DFT results

* VMgO3 (#63): TASK maximum local spin moment 1.137 μ_B